HfO₂:Gd (Pca2₁, 12.5% cation-site substitution, 3.12% of O sites vacant for charge balance), (111) film at 0% biaxial strain, one quasi-random Hf28Gd4O62 cell, uniform polarization reversal with the polar and spacer layers swapping roles / r²SCAN (remark: the same calculation in r2SCAN+rVV10 missed its lab check; real films switch at far lower fields) / intrinsic coercive field from the path's steepest slope (forward): 9.9 MV/cm / intrinsic coercive field from the path's steepest slope (backward): 2.5 MV/cm
a bilayer of GaSe-type GaInS2 (S-Ga-In-S from the bottom) on HfSe2 in AbC BccB stacking, sites lettered from the bottom, anions in capitals, strained to a common lattice / HSE06 on r2SCAN+rVV10 geometries (remark: not checked against measurements) / valence band maximum relative to the vacuum above (at Γ): -6.462 eV / share of the valence band maximum on layer 1 from the bottom: 100 % / share of the valence band maximum on layer 2 from the bottom: 0.00 % / conduction band minimum relative to the vacuum above (at M): -5.259 eV / share of the conduction band minimum on layer 1 from the bottom: 100 % / share of the conduction band minimum on layer 2 from the bottom: 0.00 %
Ge(110) with top-site H termination (one H per top Ge atom) and 2.2 Cl per nm² substituted for H, reaction H(surface) + HCl(g) → Cl(surface) + H2(g), 1.36 nm² cell / RPBE//r2SCAN+rVV10 (remark: r2SCAN+rVV10 missed its lab check on metals) / mean reaction energy (from zero up to this coverage): -0.47 eV / mean reaction energy (from 0.7 per nm² up to this coverage): -0.45 eV
bilayer of GaSe-type In2SSe (S-In-In-Se from the bottom) on InSe midway between AbbA BaaB and AbbA CbbC stacking, sites lettered from the bottom, anions in capitals, strained to a common lattice / LDA (remark: not checked against measurements) / energy relative to AbbA BaaB stacking: 18.42 meV per unit cell / interlayer spacing between the facing atomic planes: 2.990 Å / electrostatic potential step (vacuum above minus below): 149.3 mV
Ni atom inserted into amorphous ZrO₂, mean over cells' lowest sites / DD-PBE0 on r2SCAN geometries (remark: not checked against measurements; a learned potential made the glass) / transition level above valence band (+3/+2): 1.07 eV / transition level above valence band (+2/+1): 3.59 eV / transition level above valence band (+1/0): 4.45 eV
gaseous GeMe3(NCO), name: (isocyanato)trimethylgermane / CCSD(T)//ωB97X-D3(BJ) (remark: not checked against measurements; the ion is at best metastable; a dipole-bound anion wouldn't show in this basis) / adiabatic electron affinity: -0.67 eV
fluorinated monoclinic HfO₂(001) with 7.6 × 10¹⁴ bridging F atoms/cm², Cl atom (bonded to Zr; one of 2 alike) of intact adsorbed ZrCl4, coverage 0.95 per nm² / HSE06 ΔSCF on r2SCAN+rVV10 geometries (remark: not checked against measurements; one of several forms of this termination; the surface is metastable, as it has a lower form) / core-level Cl 2p3/2 binding-energy shift (relative to Cl bonded to Zr in gaseous ZrCl4): -1.74 eV
amorphous oxide of Ga and Zn in the atomic ratio 5:1, O atom (bonded to 2 Ga and 1 Zn; 3.82 Å from the defect) at an O vacancy holding two H (charge 0; as two H on metals; the missing O was bonded to 3 Ga; nearest metals Ga at 1.8 Å, Ga at 2.1 Å, Ga at 2.2 Å, Ga at 3.1 Å and Zn at 3.4 Å) / HSE06 on r2SCAN geometries (remark: such values missed their lab check; a learned potential made the glass) / quadrupole coupling C_Q of ¹⁷O: 5.91 MHz
monoclinic ZrO2 (P21/c), Ge on Zr's site next to a vacancy of O, charge +1, spin 1/2, on the O site with 3 Zr at a mean 2.09 Å, about C1 symmetry, nucleus: Ge with 4 O at 1.82 to 2.09 Å, part of the defect and with the most spin / r2SCAN on HSE06 geometries (remark: this charge is never the stable one) / quadrupole coupling eQVzz/h of ⁷³Ge: 26.6 MHz / net spin on the atom (in its Voronoi cell): 0.461 electrons
c-Si, Au substitutional next to a Ge substitutional (Au_Si–Ge_Si), net spin 2 μB at charge +1 and 3 μB at charge 0 / HSE06 (remark: the spin is unsure; from an extrapolated curve; such barriers missed their lab check, and real ones can be far lower) / classical capture barrier from the configuration-coordinate curves (hole capture at charge 0): 0.06 eV
rock-salt GaN co-doped with 4.17 at.% Be and 4.17 at.% Ge (cation basis), stress-free, one quasi-random Ga44Be2Ge2N48 cell / r2SCAN+rVV10 / effective coordination number of N: 5.6 / mean bond length of N: 2.078 Å
TiSi₂ (Cmcm), Br bound to the Ti vacancy / r²SCAN (remark: not checked against measurements; the lowest interstitial has a host atom off its site, which may take a high barrier to reach) / log10 of the vacancies per host atom needed to trap half of the Br (100 °C): -41.7 / log10 of the vacancies per host atom needed to trap half of the Br (400 °C): -23.2 / log10 of the vacancies per host atom needed to trap half of the Br (800 °C): -14.6
La₂Si₂O₇ with an amorphous structure, reaction Si-O + HBr → Si-Br + H-O of one molecule with one Si-O bond, at one 1.61 Å bond picked for a low transition state, with the attacked Si bonded to 4 O, and the leaving O to 1 Si and 2 La at angles of 97° and 113° to the bond, in the product / r2SCAN+rVV10 (remark: a learned potential made the glass; other bonds change too; the molecule splits at another bond first; the attacked bond doesn't fully break) / Bader charge of the attacked Si: 3.20 e / Bader charge of the leaving O: -1.48 e / Bader charge of the molecule's Br: -0.71 e / Bader charge of the transferred H: 0.67 e
Ta-terminated (0001) face of θ-TaN, ordered monolayer of the carboxylic acid C19H38O2 (R-COOH → RCOO* + ½ H2, R = octadecyl) / BEEF-vdW on rev-vdW-DF2 geometries (remark: this kind of calculation missed its lab check; at one density or more, a carboxylate has bent over, and binds through its carbon too; at one density or more, a packing with broken molecules is lower, so the layer may not last) / packing density with the lowest energy per molecule (out of 3.84, 4.48 and 5.38): 3.84 molecules/nm²
gas-phase reaction CF2C(OH)CHC(CF3)OH → CF2C(O)CHC(CF3)OH + H / PBE0-D3(BJ) (remark: not checked against measurements) / reaction enthalpy at 298 K: 280.3 kJ/mol / reaction entropy at 298 K and 1 bar: 113 J/(mol K)
dissociation of adsorbed CH₂CH into adsorbed C₂H₂ and H on the Al/Ru-terminated RuAl(110) surface / rev-vdW-DF2 (remark: the saddle is mainly another motion than the bond's breaking) / C-H distance in the transition state (breaking bond): 1.16 Å / magnitude of the transition state's imaginary frequency (rigid slab): 212 cm-1 / net Bader charge on the adsorbate in the transition state: -0.98 e / zero-point correction to the forward barrier: -0.06 eV